DFT results

Experiment gives LaN (Fm-3m) a formation enthalpy of -72 kcal/mol, or -1.56 eV/atom (298 K). According to r2SCAN meta-GGA, LaN (P6<sub>3</sub>/mmc) has a ΔE<sub>f</sub> of -1.55 eV/atom.